{"formula": "ZnSe", "sg": "F-43m", "case": "on the lattice of ZnS", "expt.": "unstrained ZnSe (phase not stated): electron mass 0.16 m_e (4.2 K, photoluminescence)", "xc": "PBEsol+D3(BJ)", "electron effective mass [electron masses]": 0.11}
{"formula": "BeZnSeTe", "sg": "P3m1, #156", "case": "biaxial ε∥ = -1.5%, (0001) plane", "xc": "optB86b-vdW+U", "volume [Å³ per atom]": 22.1}
{"formula": "L1₁-ordered PtCu", "xc": "GGA-PBEsol", "resistivity times mean free path, ρλ (along c) [10⁻¹⁶ Ω m²]": 14.41}
{"formula": "CsAu", "sg": "Pm3̄m, #221", "xc": "GGA-PBEsol", "bulk modulus [GPa]": 15}
{"formula": "K₂CaF₄", "sg": "I4/mmm, #139", "xc": "DFT-LDA", "remark": "doubtful", "hole mass (harmonic mean over directions) [m_e]": 3.402}
{"formula": "AuCu3-type LaTl₃", "xc": "GGA-PBE", "density of states within about 0.2 eV of the Fermi level [states/eV per atom]": 0.579}
{"formula": "CaZn₂As₂", "sg": "P3̄m1, #164", "xc": "GGA-PBEsol", "bulk modulus [GPa]": 64}
{"formula": "NaN₃", "sg": "R3̄m, #166", "case": "+2% [0001] uniaxial strain", "xc": "DFT-LDA", "volume [Å³ per atom]": 13.3}